## BaSr3Bi2O [I4mm, no. 107]
r2SCAN+rVV10 and r2SCAN results
largest shear thickness coupling k2: 6.8 %
largest clamped film e31f: 0.49 C/m²
largest harvesting figure: 1.4 GPa

## tetragonal Ru2Si3
r²SCAN results
largest shear thickness coupling k2: 4.8 %
largest clamped film e31f: 3.83 C/m²
largest harvesting figure: 12.5 GPa

## ZrNiGe half-Heusler
r²SCAN results
largest shear thickness coupling k2: 1.3 %
largest clamped film e31f: 0.54 C/m²
largest harvesting figure: 1.4 GPa

## ordered Ba0.5Sr0.5Se0.5S0.5 [R3m, no. 160]
r2SCAN+rVV10 and r2SCAN results
largest shear thickness coupling k2: 0.0 %
largest clamped film e31f: 0.04 C/m²
largest harvesting figure: 0.01 GPa

## Ca4BiSbO [I4mm, no. 107]
r2SCAN+rVV10 and r2SCAN results
largest shear thickness coupling k2: 8.4 %
largest clamped film e31f: 0.66 C/m²
largest harvesting figure: 2.2 GPa

## K3LiP2O7 [C222_1, no. 20]
r²SCAN results
largest shear thickness coupling k2: 0.6 %
largest clamped film e31f: 0.15 C/m²
largest harvesting figure: 0.4 GPa

## CsSiB3O7 [Pna2_1, no. 33]
r²SCAN results
largest shear thickness coupling k2: 0.5 %
largest clamped film e31f: 0.11 C/m²
largest harvesting figure: 0.24 GPa

## ordered Sr0.5Ca1.5MnO4 [P4mm, no. 99]
r2SCAN+U and HSE06 results
largest shear thickness coupling k2: 0.4 %
largest clamped film e31f: 0.39 C/m²
largest harvesting figure: 0.73 GPa

## CaMn4O6 [P21]
r2SCAN+U and HSE06 results
largest shear thickness coupling k2: 0.5 %
largest clamped film e31f: 0.29 C/m²
largest harvesting figure: 0.6 GPa

## Zn2TiON2 [Cmc2_1, no. 36]
r²SCAN results
largest shear thickness coupling k2: 5.4 %
largest clamped film e31f: 0.90 C/m²
largest harvesting figure: 8.1 GPa

## Mn2VO3(PO4) [Cm, no. 8]
r2SCAN+U and HSE06 results
largest shear thickness coupling k2: 37.9 %
largest clamped film e31f: 2.44 C/m²
largest harvesting figure: 32.3 GPa

## BiNiO3 [R3, no. 146]
r2SCAN+U and HSE06 results
largest shear thickness coupling k2: 1.1 %
largest clamped film e31f: 0.74 C/m²
largest harvesting figure: 3.2 GPa

## B2S2O9 [C2, no. 5]
r2SCAN+rVV10 and r2SCAN results
largest shear thickness coupling k2: 0.8 %
largest clamped film e31f: 0.12 C/m²
largest harvesting figure: 0.3 GPa

## AgCuAl2O4 [P-6m2, no. 187]
r²SCAN results
largest shear thickness coupling k2: 0.0 %
largest clamped film e31f: 0.02 C/m²
largest harvesting figure: 0 GPa

## GaGeSbSe [P3m1]
r2SCAN+rVV10 and r2SCAN results
largest shear thickness coupling k2: 2.6 %
largest clamped film e31f: 0.42 C/m²
largest harvesting figure: 1.7 GPa

## Ba3B6O11F2 [P2_1, no. 4]
r²SCAN results
largest shear thickness coupling k2: 1.5 %
largest clamped film e31f: 0.29 C/m²
largest harvesting figure: 1.1 GPa

## Cu3NbSe2S2 [Cmm2, no. 35]
r²SCAN results
largest shear thickness coupling k2: 1.3 %
largest clamped film e31f: 0.15 C/m²
largest harvesting figure: 0.38 GPa

## ordered CuInTe0.5S1.5 [C2, no. 5]
r²SCAN results
largest shear thickness coupling k2: 0.8 %
largest clamped film e31f: 0.21 C/m²
largest harvesting figure: 0.3 GPa

## Ag2ZnGeS4 [Pmn21]
r²SCAN results
largest shear thickness coupling k2: 3.8 %
largest clamped film e31f: 0.38 C/m²
largest harvesting figure: 1.9 GPa

## Lu4Zr3O12 [P1]
r²SCAN results
largest shear thickness coupling k2: 0.6 %
largest clamped film e31f: 0.41 C/m²
largest harvesting figure: 0.8 GPa

## La6MgSn2S14 [P3, no. 143]
r²SCAN results
largest shear thickness coupling k2: 14.7 %
largest clamped film e31f: 1.34 C/m²
largest harvesting figure: 8.1 GPa

## CsBiNb2O7 [Pmc21]
r²SCAN results
largest shear thickness coupling k2: 20.4 %
largest clamped film e31f: 1.15 C/m²
largest harvesting figure: 3.9 GPa

## Sr2ZnSb2 [Cmc21]
r2SCAN+rVV10 and r2SCAN results
largest shear thickness coupling k2: 18.4 %
largest clamped film e31f: 1.15 C/m²
largest harvesting figure: 7.7 GPa

## FeSc2TiO6 [P1]
r2SCAN+U and HSE06 results
largest shear thickness coupling k2: 2.1 %
largest clamped film e31f: 0.77 C/m²
largest harvesting figure: 3.2 GPa